First-principles data

PET-MAD (a learned potential) run on O2 on a monolayer of Ru on Re(0001) at +3% strain, with oxygen at 3/4 ML finished: activation energy for O2 dissociation = 0.00 eV, energy of dissociative adsorption of O2 = -5.01 eV
PET-MAD (a learned potential) run on O adlayer on a monolayer Zn film on Pt(111) under an imposed strain of +3% finished: E_ads(O) at 1/4 ML = -3.74 eV, incremental adsorption energy of O from 1/4 to 1/2 ML coverage = -3.25 eV, adsorption energy of oxygen on increasing the coverage from 1/2 to 1 ML = -1.20 eV, frequency of the oxygen vibration normal to the surface at 1/4 ML coverage = 432 1/cm
PET-MAD (a learned potential) run on Si hopping along Si⁰-Sn(for Si³⁺)-O at a rough Si(001)/SiO2 interface (entry 25: Si-Si 2.37 Å, Si-O-Si 141°) finished: ΔE_f referenced to the same atom in the Si crystal = 3.51 eV, energy after the jump minus energy before = -1.06 eV
PET-MAD (a learned potential) run on a (20-23) grain boundary in Ru, second form finished: grain boundary formation energy = 1.65 J/m^2, grain-boundary free volume = 0.169 angstrom
the mean of r2SCAN and BEEF-vdW run on oxygen on Mo(110) at +2% strain finished: E_ads(O) at 1/4 ML = -4.30 eV, incremental adsorption energy of O from 1/4 to 1/2 ML coverage = -4.02 eV, adsorption energy of oxygen on increasing the coverage from 1/2 to 1 ML = -3.50 eV, work-function change Δφ at 1/4 monolayer = 0.022 eV, frequency of the oxygen vibration normal to the surface at 1/4 ML coverage = 468 1/cm, E(swapped) − E(unswapped) for the top two layers under oxygen = 0.00 eV per atom
PET-MAD (a learned potential) run on S diffusion step via Si⁰–Si³⁺–O at the SiO2/Si(110) interface (model D, entry 49, d(Si–Si) = 2.41 Å, ∠Si–O–Si = 145°) finished: energy after the jump minus energy before = 3.36 eV, migration barrier E_m = 3.71 eV
PET-MAD (a learned potential) run on Σ13(510) W GB with S_i at site 1 (2× cell) finished: segregation energy normalised per defect = -3.86 eV, grain-boundary free volume = 0.393 angstrom
PET-MAD (a learned potential) run on O adlayer on a monolayer Be film on Ni(111) under an imposed strain of -4.5% finished: E_ads(O) at 1/4 ML = -5.21 eV, incremental adsorption energy of O from 1/4 to 1/2 ML coverage = -5.28 eV, adsorption energy of oxygen on increasing the coverage from 1/2 to 1 ML = -3.50 eV, frequency of the oxygen vibration normal to the surface at 1/4 ML coverage = 505 1/cm